DFT results

Calculations on substitutional Sb on the Ti site in amorphous TiN (site-averaged) with RPBE on r2SCAN geometries (remark: not checked against measurements; a learned potential made the glass) yield a substitution energy (against bulk Sb and bulk Ti) of 5.03 eV.

With r2SCAN+rVV10 on rescaled rev-vdW-DF2 geometries, we obtain for In in place of one Al atom in the top plane of the Al-terminated NiAl(100) surface (remark: the same calculation in rev-vdW-DF2 missed its lab check on pure metals; the clean slab may be magnetic; run without spin, though it may be magnetic) a substitution energy (In taken from gaseous InH3 minus 3/2 H2, Al returned to solid Al) of -1.92 eV.